## monoclinic Sr$_2$VS$_4$ (P2$_1$/m)
r2SCAN+rVV10 shifted to the HSE06 gap results
computed onset–gap separation (E$_{onset}$ − E$_{gap}$): 0.07 eV
direct absorption onset at α = 10 μm⁻¹: 2.02 eV
absorption coefficient at 589 nm from direct transitions: 20 per μm
ideal PCE at 0.5 μm absorber thickness (direct transitions only): 22.4 %